reaction Ru(CH3)Cp(CO)2* → Ru(CH3)Cp(CO)* + CO* on Ru(0001) precovered with 10.1 O per nm², 1.59 nm² cell | harmonic transition-state theory on RPBE//rev-vdW-DF2 (remark: may be too fast, as any rise to the separated fragments isn't counted; the reactant is unbound in this method, so this means little) | log10 of the forward rate constant in s⁻¹ at 200 °C 11.2 | log10 of the forward rate constant in s⁻¹ at 300 °C 11.6 | log10 of the forward rate constant in s⁻¹ at 400 °C 11.9
the reaction Ir(acac)3* + O* → Ir(acac)2* + CH3C(O)2CHC(CH3)O* on Ir(100), acac: acetylacetonate | harmonic transition-state theory on rev-vdW-DF2 (remark: this method missed its lab check on barriers; the saddle is only one stage's, and another may be higher; DFT didn't follow the whole path) | log10 of the forward rate constant in site⁻¹ s⁻¹ at 200 °C and unit coverages -2.8 | log10 of the forward rate constant in site⁻¹ s⁻¹ at 300 °C and unit coverages 0.1 | log10 of the forward rate constant in site⁻¹ s⁻¹ at 400 °C and unit coverages 2.1 | log10 of the reverse reaction rate per site in s⁻¹ at unit coverages and 300 °C -16.6